First-principles data

gas-phase reaction ZnHEt → ZnH2 + C2H4; PBE0-D3(BJ) (remark: not checked against measurements); reaction enthalpy at 298 K: 117.3 kJ/mol; reaction entropy at 298 K and 1 bar: 122 J/(mol K)
dissociation step *CH3CH(CH3)NCCHNC(CH3)CH3 → *CH3CH(CH3)NCCH + *CH3C(CH3)N on the (100) facet of CoSi terminated by both Co and Si; r2SCAN+rVV10//rev-vdW-DF2 (remark: the same calculation in rev-vdW-DF2 missed its lab check; the barrier may be too low, as DFT didn't follow the whole path; the slab's lower magnetic state isn't used); activation barrier from the adsorbed reactant: 1.48 eV; energy of the transition state relative to the gas-phase reactant: -2.59 eV